According to LDA, a two-dimensional (2D) nanosheet of CdSbO$_2$F (P2$_1$/m, monoclinic) (1 layer) has an ionization potential of 6.27 eV.

According to PET-OMat-S (machine-learned potential), In$_5$PAs$_2$Sb$_2$ (I-4m2, tetragonal) has a V/N of 31.6 A^3/atom.

At the PBEsol level, a neutral Co vacancy in CoCu6Al (P4/mmm) (32-atom cell) (remark: doubtful) shows a total spin moment m$_s$ of the cell of 0.432 Bohr magnetons.

According to BLYP, the (100) Cu$_2$GeSSe$_2$ surface (Cmc2$_1$, orthorhombic) (17.3 Å film) has a conduction band minimum below the vacuum level of 4.07 eV.

According to MS0, the point defect Mo$_\text{Ta}^{×}$ (next to 4 Mo and 4 Ta) in Ta$_3$Mo (Fm-3m, cubic) (32-atom cell) has a density of states N(E) averaged over approximately E$_F$ ± 0.4 eV of 0.999 states/eV per atom.

At the PET-OMat-S+D3(BJ) (machine-learned potential) level, W3Se5Te (Cm) shows a V/N of 20.9 A^3/atom.

At the PBEsol level, the (010) surface of Ca2FeMoO6 (P21/c) (11.0 Å film) shows an avg. NN distance r$_{NN}$ of 1.970 angstrom, a film thickness (nucleus to nucleus) of 10.35 angstrom and a shortest nearest-neighbor distance of 1.794 angstrom.

According to LDA, the (110) SrH$_4$N$_2$ surface (I4$_1$/amd, tetragonal) (9.6 Å film) has a conduction band minimum below the vacuum level of 1.94 eV.

At the PBEsol level, the (010) surface of Sr2Ir2CuSi3 (Amm2) (8.4 Å film) shows a work function of 3.54 eV.

According to r²SCAN, CaAg$_2$Ga$_2$ (I4/mmm, tetragonal) has a cell parameter a of 4.410 angstrom and a unit cell dimension c of 10.54 angstrom.

According to HISS, the (11-20) In$_3$Ga$_2$As$_2$Sb$_3$ surface (R3m, rhombohedral) (6.6 Å film) has a calculated min. direct gap of 1.160 eV.

According to AM05, the point defect Pb$_\text{Si}$ (site 2 of 3) in breyite (CaSiO$_3$) (P-1, triclinic) (1 in 6) has a calculated width of the largest electronic gap close to E$_F$ of 2.595 eV and a calculated HOMO-LUMO energy gap ΔE$_{HL}$ of 2.595 eV.

At the PET-OMat-S (machine-learned potential) level, Ta$_7$Ir$_6$ (R-3m, rhombohedral) shows a C$_{44}$ of 90.49 GPa, a Poisson's ratio ν$_H$ in the Hill approximation of 0.296, an aggregate compressional wave velocity V$_P$ of 4.784 km/s, a speed of sound (shear waves, polycrystal) of 2.573 km/s and a θ$_D$ from the mean sound velocity of 335.0 K.

According to BLYP, the point defect Cd$_\text{Mg}$ in half-Heusler MgNiSb (F-43m, cubic) (1 in 8) has a density of states N(E) averaged over approximately E$_F$ ± 0.4 eV of 0.490 states/eV per atom.

At the r²SCAN level, a neutral Hf vacancy in Hf2Cr3Mn (R-3m) (24-atom cell, from the pure elements) shows a defect formation energy of 5.20 eV.

At the PBEsol level, Sc$_2$Co$_3$RhSn$_2$ (Fmmm, orthorhombic) shows a magnetic moment of 0.18 Bohr magnetons per atom.